MgNb2Ni3 [P4/mmm, no. 123], (001)-plane biaxial strain: +0.8% | PBEsol+SOC | density of electronic states g(E) within roughly 0.2 eV on either side of the Fermi level: 0.752 states/eV per atom
Cd5SSe2Te2 [R3m, no. 160] | PBEsol | density of electronic states g(E) within roughly 0.2 eV on either side of the Fermi level: 0.227 states/eV per atom
Hg2GePbBi4 [I-4, no. 82] | r2SCAN+SOC | density of electronic states g(E) within roughly 0.2 eV on either side of the Fermi level: 0.186 states/eV per atom
Pt7Ni2 [P-31m, no. 162], (11-20)-plane biaxial strain: +1.6% | HSE06 | density of electronic states g(E) within roughly 0.2 eV on either side of the Fermi level: 0.500 states/eV per atom | spin polarization near EF: -13.02 % | largest atomic spin magnetic moment: 1.498 μ_B | energy relative to the unstrained structure: 7.640 meV/atom | direction-averaged in-plane stress σip (positive for tension): 5.333 GPa
Nb2PtNi [P4/mmm, no. 123] | rSCAN | density of electronic states g(E) within roughly 0.2 eV on either side of the Fermi level: 0.723 states/eV per atom
Ta3Zr2CN4 [P3m1, no. 156], in the unit cell of Ta3Nb2CN4 | r²SCAN | density of electronic states g(E) within roughly 0.2 eV on either side of the Fermi level: 0.467 states/eV per atom
HfCu2Zn [P4/mmm] | LDA | density of electronic states g(E) within roughly 0.2 eV on either side of the Fermi level: 0.834 states/eV per atom
TiTaWRu3 [P3m1, no. 156] | HSE06 | density of electronic states g(E) within roughly 0.2 eV on either side of the Fermi level: 0.913 states/eV per atom
Ir3Si2Al [P4/mmm] | HSE06 | density of electronic states g(E) within roughly 0.2 eV on either side of the Fermi level: 0.220 states/eV per atom
HfSnSe2Te2 [P-3m1, no. 164], uniaxial [0001] strain of -2.4% | r2SCAN+D3(BJ) | density of electronic states g(E) within roughly 0.2 eV on either side of the Fermi level: 0.135 states/eV per atom | energy relative to the unstrained structure: 1.750 meV/atom | uniaxial stress (+ tensile, − compressive): -0.836 GPa
TiMo2Si2C5 [R3m, no. 160], (0001)-plane biaxial strain: +1% | PBEsol | density of electronic states g(E) within roughly 0.2 eV on either side of the Fermi level: 0.411 states/eV per atom | energy relative to the unstrained structure: 2.595 meV/atom | direction-averaged in-plane stress σip (positive for tension): 3.585 GPa
HfAuIn [Cmcm, no. 63] | TM | density of electronic states g(E) within roughly 0.2 eV on either side of the Fermi level: 0.391 states/eV per atom | E − E(F-43m): 26.93 meV/atom
TaPt3 [Pm-3m], on the lattice of TaRu3 | LDA (VWN) | density of electronic states g(E) within roughly 0.2 eV on either side of the Fermi level: 1.180 states/eV per atom | ⟨vF⟩: 2.777 10⁵ m/s
CuMo5 [Cmmm, no. 65] | r²SCAN | density of electronic states g(E) within roughly 0.2 eV on either side of the Fermi level: 0.967 states/eV per atom
Ti2CuGe [P4/mmm] | r2SCAN+rVV10+SOC | density of electronic states g(E) within roughly 0.2 eV on either side of the Fermi level: 0.918 states/eV per atom | ⟨vF⟩: 2.702 10⁵ m/s
Ga2BAlN3Sb [Pm, no. 6] | HSE06 | density of electronic states g(E) within roughly 0.2 eV on either side of the Fermi level: 0.042 states/eV per atom
Hf2RhAl3 [R-3m, no. 166] | r²SCAN | density of electronic states g(E) within roughly 0.2 eV on either side of the Fermi level: 0.668 states/eV per atom | polarization-averaged intraband plasma energy: 4.064 eV | intraband plasma frequency ωp (E ∥ ab): 3.788 eV | ωp ∥ c: 4.568 eV | direction-averaged ρλ: 13.36 10⁻¹⁶ Ω m² | (ρλ)_ab: 15.65 10⁻¹⁶ Ω m²
PdNiSi4 [R-3m] | HSE06 | density of electronic states g(E) within roughly 0.2 eV on either side of the Fermi level: 0.258 states/eV per atom
NbZn2Ga [P4/mmm, no. 123], uniaxial [100] strain of -0.75% | BEEF-vdW | density of electronic states g(E) within roughly 0.2 eV on either side of the Fermi level: 0.226 states/eV per atom | ⟨vF⟩: 7.068 10⁵ m/s | energy relative to the unstrained structure: 0.587 meV/atom | uniaxial stress (+ tensile, − compressive): -1.326 GPa
MoAs2 [C2/m], at 5 GPa | optPBE-vdW | density of electronic states g(E) within roughly 0.2 eV on either side of the Fermi level: 0.372 states/eV per atom
Cr3Al [Pm-3n, no. 223] | LDA | density of electronic states g(E) within roughly 0.2 eV on either side of the Fermi level: 0.706 states/eV per atom
CsCl-type VRu, ε_biax = +3% in the (110) plane, all other strains zero | PBEsol | density of electronic states g(E) within roughly 0.2 eV on either side of the Fermi level: 1.807 states/eV per atom | ⟨vF⟩: 2.712 10⁵ m/s | energy relative to the unstrained structure: 41.95 meV/atom | direction-averaged in-plane stress σip (positive for tension): 15.67 GPa
ScPt2Al3 [P6/mmm, no. 191], in the unit cell of YPt2Al3 | r2SCAN+SOC | density of electronic states g(E) within roughly 0.2 eV on either side of the Fermi level: 0.435 states/eV per atom
Ba2P [Fm-3m, no. 225] | HSEsol | density of electronic states g(E) within roughly 0.2 eV on either side of the Fermi level: 0.462 states/eV per atom | ⟨vF⟩: 5.113 10⁵ m/s